Simulation summary

Within r²SCAN, cubic perovskite KYbF3 (space group Pm-3m) (remark: 4f levels left out) is found to have a median optical transition energy of 17.30 eV.
Within HSE06, La2Pd2ZnCd (space group P-3m1) (remark: doubtful: it includes the strain energy of another functional's geometry) is found to have a ΔHf of -0.7 eV/atom.
Within r2SCAN+rVV10, rhombohedral YFe2NiGa4 (space group R-3m) is found to have a ΔHf of -0.3 eV/atom.
trigonal PtIrNi (space group P3m1) was studied in SevenNet-0 (machine-learned potential), where its C44 equals 45.07 GPa, its polycrystalline Poisson's ratio ν (Hill average) equals 0.384, its longitudinal wave speed cL in a polycrystal equals 4.456 km s⁻¹, its transverse sound velocity vt of the polycrystalline aggregate equals 1.931 km s⁻¹ and its ΘD (elastic) equals 269.9 K.
Within HSE06, an ultrathin sheet of bismuth tellurochloride is found to have a calculated direct band gap of 2.493 eV.
rhombohedral Li3CuF6 (space group R3) was studied in PBEsol (remark: doubtful), where its conduction-band effective mass equals 5.33 m₀.
rhombohedral ordered In0.5Ga0.5P0.5Sb0.5 (space group R3m) (uniaxial ε_[11-20] = +3%, ε⊥ = 0) was studied in r²SCAN, where its strain energy equals 6.653 meV per atom and its σ (uniaxial, tension positive) equals 2.578 GPa.
ZrMoSn2S8 (space group C2/m) (-1.2% uniaxial strain along [100]) was studied in PET-MAD-S 1.6 (machine-learned potential), where its strain energy equals 0.768 meV per atom and its σ (uniaxial, tension positive) equals -0.875 GPa.
triclinic C8H7BrO2 (space group P-1) was studied in r2SCAN+D3(BJ)-ATM (remark: doubtful), where its direction-averaged hole mass mh (harmonic mean) equals 3.558 m₀.
YCoC (space group P42/mmc) was studied in HSE12s, where its magnetic moment equals 0.7 μ_B/atom.
monoclinic VRe (space group P21/m) was studied in HSE06, where its calculated band-gap energy equals 0.0 eV.
Within r²SCAN, monoclinic Sr2CaHf3O9 (space group Pm) is found to have a crystal density of 7.422 g cm⁻³, a ⟨dNN⟩ of 2.154 angstrom, an a-axis lattice constant of 5.699 angstrom, a b-axis length of 24.32 angstrom, a lattice parameter c of 5.778 angstrom and a β angle of the conventional unit cell of 90.11 °.